Ge4Sn2S4TeSe in Cm was studied in r2SCAN (remark: doubtful: it relaxed to a cell whose proportions differ from the given one's by over 8%), where its polycrystalline longitudinal elastic wave velocity vl equals 3.202 km/s, its polycrystalline transverse sound velocity equals 1.859 km/s and its Debye temperature (elastic) equals 211.4 K.
VFePt2 in P4/mmm was studied in PBEsol (remark: doubtful), where its polycrystalline longitudinal elastic wave velocity vl equals 5.279 km/s, its polycrystalline transverse sound velocity equals 3.055 km/s and its Debye temperature (elastic) equals 423.6 K.
Within PBEsol, In2Al4N5As in Cm is found to have a polycrystalline longitudinal elastic wave velocity vl of 6.760 km/s, a polycrystalline transverse sound velocity of 3.528 km/s and a Debye temperature (elastic) of 492.1 K.
Within PBEsol, CoNi2Al in R-3m is found to have a polycrystalline longitudinal elastic wave velocity vl of 6.318 km/s, a polycrystalline transverse sound velocity of 3.351 km/s and a Debye temperature (elastic) of 498.2 K.
NaLi2AgSr2S4 in Cm was studied in PBEsol, where its polycrystalline longitudinal elastic wave velocity vl equals 4.884 km/s, its polycrystalline transverse sound velocity equals 2.740 km/s and its Debye temperature (elastic) equals 327.1 K.
Mg4SiGeO8 in F-43m was studied in PBEsol, where its polycrystalline longitudinal elastic wave velocity vl equals 8.949 km/s, its polycrystalline transverse sound velocity equals 5.213 km/s and its Debye temperature (elastic) equals 805.6 K.
CdPb5Se6 in C2/m was studied in r2SCAN, where its polycrystalline longitudinal elastic wave velocity vl equals 3.274 km/s, its polycrystalline transverse sound velocity equals 1.792 km/s and its Debye temperature (elastic) equals 194.9 K.
Within MACE-MPA-0 (machine-learned potential), Sr6PbO8 in Fm-3m is found to have a polycrystalline longitudinal elastic wave velocity vl of 5.162 km/s, a polycrystalline transverse sound velocity of 3.007 km/s and a Debye temperature (elastic) of 377.9 K.